Simulation summary

the reaction HI* → H* + I* on Mo(110) precovered with 10.7 F per nm², 1.12 nm² cell
functional: rev-vdW-DF2
remark: the layer has a lower arrangement that the search missed; the layer rearranges into a higher form than its reference, and a lower one may exist; the saddle is mainly another motion than the bond's breaking
I-H bond length in the transition state (breaking bond): 1.68 Å
abs(ν_imag) at the TS, rigid slab: 449 cm-1
net QTAIM charge on the adsorbate in the transition state: 0.13 e
ZPE correction to E_a,fwd: -0.04 eV